r²SCAN+rVV10 predicts that the reaction O-Ta(NMe2)4* + H → O-Ta(NMe2)3* + HNMe2 (ligand's removal by a hydrogen atom; following O-H* + Ta(NMe2)5 → O-Ta(NMe2)4* + HNMe2; the grafted Ta is bonded to one O of the surface) on α-cristobalite SiO2(101) surface with a single-silanol density of 4.9 nm⁻² (1.63 nm² slab cell) (remark: not checked against measurements; an electron probably moves on adsorption; the surface has already gained unpaired spins) has an adsorption energy before reaction (negative if bound) of -0.87 eV.
LAK on r²SCAN geometries gives a Zn atom (bonded to 4 O; 3.06 Å from the defect) at an O vacancy holding one H (charge -1; as H on metal; the missing O was bonded to 1 In, 1 Ga and 1 Zn; nearest metals In at 2.0 Å, Zn at 2.0 Å, Ga at 2.0 Å, Ga at 3.0 Å and Zn at 3.7 Å) in low-density amorphous InGaZnO4 (4.75 g/cm³) (remark: such values missed their lab check; a learned potential made the glass; it may ionize in a larger cell; metals trap two of the electrons, and in HSE06 such forms are almost never as stable as charge +1) a quadrupole coupling C_Q of ⁶⁷Zn of 29.4 MHz.
r²SCAN gives B on C's site next to B on Si's site in 3C-SiC (F-43m) (in its lowest form at each charge) (remark: not checked against measurements) a relaxation volume (charge 0) of 0.0 Å³, a slope of the formation energy with tensile biaxial strain in the (001) plane (charge 0) of -1 meV/%, a slope of the formation energy with tensile strain under uniaxial stress along [110] (charge 0, minimum over orientations) of -2 meV/% and a slope of the formation energy with tensile strain under uniaxial stress along [110] (charge 0, maximum over orientations) of 2 meV/%.
B3LYP-D4/C-PCM gives the first transition state in the aqueous cleavage of the Ta-O bond of TaO(OH)2-OTaO(OH)2 (a cluster model of Ta2O5) by acetic acid (3 further explicit waters, etchant at 1 mol/L, a path on which the metal first binds the new group; at this point: Ta-O forms) a Ta-O distance (bond to the leaving group) of 1.923 Å, a magnitude of the imaginary frequency of 34 cm-1, a Ta-O distance (forming bond) of 3.224 Å and an angle between the forming bond and the bond to the leaving group of 70 degrees.
HISS predicts that a silicon dangling bond back-bonded to three carbon atoms near the interface of SiO2 with the (11-20) face of 4H-SiC (interface 1, 0.8 Å inside the 4H-SiC) (remark: one site in one model; the same calculation in HSE06 failed its lab check) has an effective correlation energy U (charge 0) of 1.48 eV.
r²SCAN+rVV10 gives wurtzite ZnO with In on 4.17% of the cation sites and compensating vacancies on 2.08% of the cation sites (stress-free, one quasi-random Zn45In2O48 cell) a volume per cation site of 23.59 Å³, a c/a ratio of 1.593 and a mean internal parameter u of 0.3837.
PBEsol on r²SCAN geometries predicts that vacancy-mediated Ti diffusion in W2N (I4_1/amd, tetragonal) (replacing tungsten, with a tungsten-site vacancy as its partner) (remark: not checked against measurements; may be off by 1 eV or more, as the host rearranges round the W vacancy; the host's order may not be its lowest; activation energies built on it missed their lab check) has a migration barrier (in all three dimensions) of 6.42 eV and a top of the highest hop in which the guest moves (above the lowest guest-vacancy pair) of 6.41 eV.
r²SCAN predicts that an O atom (bonded to 3 In and 1 Zn; 3.82 Å from the defect) at interstitial H (charge -1; as a hydroxyl; nearest metals Zn at 2.4 Å, Zn at 2.5 Å, In at 2.7 Å, In at 2.7 Å and In at 3.5 Å) in amorphous In-Zn oxide (In:Zn = 5:1) (remark: such values missed their lab check; a learned potential made the glass; it may ionize in a larger cell; metals trap two of the electrons, and in HSE06 such forms are almost never as stable as charge +1; includes a lasting rearrangement of the glass) has a quadrupole coupling C_Q of ¹⁷O of 3.01 MHz and a field-gradient asymmetry η of 0.41.
scalar-relativistic r²SCAN predicts that an isolated pair of neutral Fe and W atoms (lowest electronic state found, relative to the separate atoms) (remark: not checked against measurements; lacks spin-orbit coupling, which matters here) has an interaction energy (1 Å apart) of 123.9 eV, an interaction energy (1.1 Å apart) of 71.62 eV, an interaction energy (1.2 Å apart) of 40.39 eV, an interaction energy (1.3 Å apart) of 21.76 eV, an interaction energy (1.4 Å apart) of 10.92 eV and an interaction energy (1.5 Å apart) of 4.799 eV.
r²SCAN gives a Ga atom (neighbours O at 1.84, 1.87 and 1.88 Å; H at 1.56 Å; nearest metal Zn at 2.94 Å; 1.56 Å from the defect) at interstitial H (charge -1; as H on metal; nearest metals Ga at 1.6 Å, Ga at 2.4 Å, In at 2.4 Å, Zn at 2.5 Å and Zn at 3.2 Å) in amorphous oxide with a metal composition of In:Ga:Zn = 1:1:2 (remark: such values missed their lab check; a learned potential made the glass; usually not the lowest form at this charge) a quadrupole coupling C_Q of ⁷¹Ga of -19.6 MHz and a field-gradient asymmetry η of 0.52.
ωB97M-V//ωB97X-D3(BJ) predicts that the pre-reaction complex of the gas-phase ligand exchange SiHCl3 + AlI3 → SiCl3I + AlHI2 (in the singlet electronic state) (remark: not checked against measurements) has an enthalpy at 298 K relative to the separated reactants of -29.8 kJ/mol.
r²SCAN ΔSCF on r²SCAN+rVV10 geometries gives an N atom (in C6H18HfN3; bonded to 2 C and Hf, and to Hf of the surface) of the adsorbed product of the step O-H* + Hf(NMe2)4 → O-Hf(NMe2)3* + HNMe2 on hydroxylated (001) surface of monoclinic HfO2 with 7.6 bridging OH groups per nm² (surface coverage 0.95 nm⁻²) (remark: not checked against measurements; the product may have lower forms) a core-level N 1s binding-energy shift (relative to N bonded to 2 C and Hf in gaseous Hf(NMe2)4) of -0.01 eV, an initial-state part of the N 1s shift (relative to N bonded to 2 C and Hf in gaseous Hf(NMe2)4) of 0.98 eV and a final-state (screening) part of the N 1s shift (relative to N bonded to 2 C and Hf in gaseous Hf(NMe2)4) of -0.99 eV.